We ran DFT-r2SCAN on a C dopant on a N site in cubic Ti<sub>3</sub>Ga<sub>2</sub>N in #213 (site fraction 1/4) and found that its density of states within about 0.4 eV of the Fermi level is 0.729 states/eV per atom.
When a neutral Y-site vacancy (next to 8 Mg and 6 Y) in tetragonal Mg<sub>2</sub>Y<sub>3</sub>Sc in #123 (supercell size: 54 atoms) is calculated with HSEsol, the density of states within about 0.4 eV of the Fermi level is 1.009 states/eV per atom.
When S substituting for Te in Sb3Te2Se2 in C2/m (12.5% S) is calculated with mTASK (remark: doubtful: the cells may differ in a second way, such as a distortion that only some of them made, so their differences needn't come from the stated change), the density of states within about 0.4 eV of the Fermi level is 0.287 states/eV per atom.
We ran DFT-r2SCAN on a Ge dopant on a C site (site 1 of 8) in monoclinic NbSi<sub>3</sub>C<sub>4</sub> in #6 (site fraction 1/16) and found that its density of states within about 0.4 eV of the Fermi level is 0.191 states/eV per atom.
We ran HISS on modified-fluorite ruthenium dioxide and found that its density of states within about 0.4 eV of the Fermi level is 0.266 states/eV per atom.
When a neutral Pt-on-Nb antisite in NbPtPd4 in Cmmm (36-atom cell) is calculated with DFT-r2SCAN (remark: doubtful: the average over energy may be far from the value at the Fermi level itself, and can even change the other way), the density of states within about 0.4 eV of the Fermi level is 0.702 states/eV per atom.
We ran optB88-vdW on a neutral Ba-site vacancy (4-fold site) in tetragonal Ba<sub>4</sub>MgIn in #123 (supercell size: 24 atoms) and found that its density of states within about 0.4 eV of the Fermi level is 1.159 states/eV per atom.
When a neutral Cu-site vacancy (site 1 of 2) in tetragonal AuCu<sub>3</sub> in #139 (supercell size: 32 atoms) is calculated with DFT-r2SCAN, the density of states within about 0.4 eV of the Fermi level is 0.294 states/eV per atom.
When a Hf dopant on a vanadium site in Cr3Si-type V<sub>3</sub>Pt (site fraction 1/24) is calculated with DFT-r2SCAN, the density of states within about 0.4 eV of the Fermi level is 1.119 states/eV per atom.
When hexagonal MgPd<sub>3</sub>Au<sub>3</sub> in #176 is calculated with DFT-PBEsol, the density of states within about 0.4 eV of the Fermi level is 0.342 states/eV per atom.
When a neutral S-on-Cu antisite in MgCuSnS4 in Imma (28-atom cell) is calculated with DFT (LDA) (remark: doubtful: the cell, or its vacuum, may be too small for this result), the density of states within about 0.4 eV of the Fermi level is 0.413 states/eV per atom.
When a neutral C vacancy (next to 6 Ta) in HfTa3C2As2 in P3m1 (32-atom cell) is calculated with MVS, the density of states within about 0.4 eV of the Fermi level is 0.291 states/eV per atom.
When trigonal Mg<sub>2</sub>B in #164 is calculated with optB88-vdW, the density of states within about 0.4 eV of the Fermi level is 0.304 states/eV per atom.
When tetragonal Nb<sub>2</sub>Ni<sub>9</sub>Cu in #123 is calculated with mBEEF, the density of states within about 0.4 eV of the Fermi level is 0.685 states/eV per atom.
When tetragonal ScHfPt<sub>6</sub> in #123 is calculated with DFT-r2SCAN, the density of states within about 0.4 eV of the Fermi level is 0.431 states/eV per atom.
We ran DFT-HSE06 on a neutral Sn-on-Ga antisite in tetragonal La<sub>5</sub>Ga<sub>2</sub>Sn in #140 (supercell size: 32 atoms) and found that its density of states within about 0.4 eV of the Fermi level is 0.759 states/eV per atom.